Simulation summary

We ran DFT-HSE06 on the (010) surface of Hf2ZrRhAu2Al3 (space group Amm2) (11.6 Å film) and found that its work function is 3.7 eV.
When a substitutional Pt impurity at the Ir site ($\mathrm{Pt_{Ir}}$) in Ir$_4$InSe$_8$ (space group I-4m2) (1 in every 8 substituted) is calculated with r2SCAN+SOC (remark: doubtful: it includes the strain energy of another functional's geometry), the substitution energy is -0.4 eV.
We ran SevenNet-0 (machine-learned potential) on HfVCo$_2$Si$_2$ (space group Pmn2$_1$) and found that its bulk modulus is 198 GPa.
We ran DFT-r2SCAN on a substitutional As impurity at the N site ($\mathrm{As_{N}}$) (site 1 of 8) in ordered In$_{0.25}$Ga$_{0.375}$Al$_{0.375}$N (space group R3m) (As doping level: 3.12%) and found that its lattice constant a is 3.042 Å, its lattice constant c is 60.23 Å, its mean distance from the doped site to its 6 nearest neighbours is 2.319 Å and its change in volume per atom is 3.116 %.
We ran DFT-r2SCAN on a neutral P-on-In antisite (next to 3 As and 1 P) in In4Ga2PAs5 (space group C2) (36-atom cell) and found that its mean outward shift of the defect site's first shell of neighbours is -0.091 Å and its largest shift of a host atom is 0.216 Å.
When V$_4$CrTe$_4$ (space group I4/m) is calculated with MACE-MPA-0 (machine-learned potential), the formation energy is -0.3 eV per atom.
When a substitutional Li impurity at the Cu site ($\mathrm{Li_{Cu}}$) (site 1 of 2) in Ag$_3$Cu$_4$ (space group R3) (Li doping level: 6.25%) is calculated with DFT-r2SCAN, the lattice constant a is 7.158 Å, the lattice constant c is 6.670 Å, the mean distance from the doped site to its 12 nearest neighbours is 2.720 Å and the change in volume per atom is 0.329 %.
When ordered Sn$_{0.5}$Ge$_{1.5}$C (space group P3m1) is calculated with DFT-PBEsol, the density of states within about 0.4 eV of the Fermi level is 0.165 states/eV per atom.
We ran DFT (LDA) on a substitutional Pb impurity at the Al site ($\mathrm{Pb_{Al}}$) (next to 6 Al and 8 Fe) in Fe$_2$NiAl$_3$ (space group P4/mmm) (1 in every 12 substituted) (remark: doubtful) and found that its net spin moment of the cell is 0.000 μB.
We ran DFT-r2SCAN on a substitutional Pt impurity at the Co site ($\mathrm{Pt_{Co}}$) in Heusler MnCo$_2$Sn (1 in every 16 substituted) and found that its lattice constant a is 5.988 Å, its mean distance from the doped site to its 8 nearest neighbours is 2.669 Å and its change in volume per atom is 1.898 %.
We ran DFT (LDA) on a substitutional P impurity at the Se site ($\mathrm{P_{Se}}$) (site 3 of 5) in ordered Cd$_{0.6}$Hg$_{0.4}$Se (space group Cm) (1 in every 15 substituted) (remark: doubtful: it includes the strain energy of another functional's geometry) and found that its substitution energy is 1.8 eV.
When the (111) Pt$_3$In$_8$Ga surface (space group Pm-3m) (7.4 Å thick layer) is calculated with rev-vdW-DF2, the density of states within about 0.2 eV of the Fermi level is 0.403 states/eV per atom.
We ran DFT-r2SCAN on ZrTi$_2$Nb$_2$N$_5$ (space group I4mm) and found that its formation energy is -1.6 eV per atom.
When S substituting for I in a sheet of Ca2MnI6 (1 in 24) is calculated with r2SCAN+rVV10 (remark: doubtful: it includes the strain energy of another functional's geometry), the substitution energy is 1.4 eV.
When the (311) TaW surface (space group Fd-3m) (3.9 Å thick layer) is calculated with DFT-PBEsol, the work function is 3.9 eV.
We ran DFT-PBEsol on the (100) Ti$_2$Nb$_3$Ru$_5$ surface (space group C2/m) (19.4 Å thick layer) and found that its work function is 4.0 eV.
When Ca substituting for La in KLaTi2O6 (space group Imm2) (1 in 4) is calculated with DFT-HSE06 (remark: doubtful: the k-mesh, or the interpolation on it, may be too coarse), the calculated widest gap near the Fermi level is 3.395 eV.
We ran HSE12s on Mg$_3$HfNi$_4$ (space group P4/mmm) and found that its density of states within about 0.4 eV of the Fermi level is 0.454 states/eV per atom.
When neutral antisite Cu on the Al sublattice ($\mathrm{Cu_{Al}}$) in Y$_3$Cu$_2$Al (space group P4/mmm) (24-atom host supercell) is calculated with HISS, the density of states within about 0.4 eV of the Fermi level is 0.498 states/eV per atom.
We ran PET-OMat-S (machine-learned potential) on WGe$_2$ (space group Pnma) and found that its formation energy is 0.1 eV per atom.
When a substitutional S impurity at the Te site ($\mathrm{S_{Te}}$) (site 1 of 2) in Y$_4$SnPTe$_2$ (space group P2/m) (1 in every 8 substituted) is calculated with DFT-r2SCAN, the density of states within about 0.4 eV of the Fermi level is 0.285 states/eV per atom.
When Zr$_2$VCu$_3$ (space group R-3m) is calculated with DFT-r2SCAN, the density is 7.490 g/cm³, the mean distance to the nearest neighbour is 2.678 Å, the lattice constant a is 5.052 Å, the lattice constant c is 12.76 Å and the mean distance from Cu to its 12 nearest neighbours is 2.775 Å.
We ran AM05 on a substitutional Ag impurity at the Ni site ($\mathrm{Ag_{Ni}}$) (site 1 of 2) in PtNi$_2$Cu$_3$Al$_6$ (space group P4mm) (1 in every 8 substituted) and found that its density of states within about 0.4 eV of the Fermi level is 0.246 states/eV per atom.
When P substituting for Te (site 3 of 3) in In4Ga2Te3Se3 (space group P3m1) (1 in 9) is calculated with r2SCAN+D3(BJ), the substitution energy is 1.2 eV.
When CuAlTe2 (space group Pm) is calculated with r2SCAN+D3(BJ)+SOC, the electron effective mass is 0.50 electron masses.
We ran rVV10 on a sheet of Zr2VSe6 (space group R-3) (2 layers) and found that its magnetic moment is 0.1 μB per atom.
We ran PBE0-1/3 on SmTaO4 (space group P2/c) (remark: doubtful) and found that its calculated widest gap near the Fermi level is 6.704 eV. As measured, SmTaO4 (C2/c) has an optical gap of 3.68 eV (diffuse reflectance).
When the (100) surface of Ag2HgSI2 (space group Cmc21) (20.3 Å film) is calculated with DFT (LDA) (remark: doubtful: it includes the strain energy of another functional's geometry), the surface energy is 0.2 J/m².
We ran r2SCAN+rVV10 on a substitutional Ru impurity at the Zn site ($\mathrm{Ru_{Zn}}$) in ZnAl$_2$O$_4$ spinel (space group Fd-3m) (1 in every 4 substituted) and found that its net spin moment of the cell is 4 μB and its largest spin moment on one atom is 2.657 μB.
We ran DFT (LDA) on a substitutional Ga impurity at the Si site ($\mathrm{Ga_{Si}}$) (site 3 of 5) in Si$_5$C (space group P2/m) (1 in every 20 substituted) (remark: doubtful: it includes the strain energy of another functional's geometry) and found that its substitution energy is 0.5 eV.
When the neutral Pt vacancy ($\mathrm{V_{Pt}}$) (site 2 of 4) in Hf$_2$TaPt$_9$ (space group P4/mmm) (24-atom host supercell) is calculated with r2SCAN+SOC, the density of states within about 0.4 eV of the Fermi level is 0.547 states/eV per atom.
When the (100) In$_3$SbTe$_2$ surface (space group Immm) (4.3 Å thick layer) is calculated with DFT-r2SCAN (remark: doubtful), the density of states within about 0.2 eV of the Fermi level is 0.501 states/eV per atom.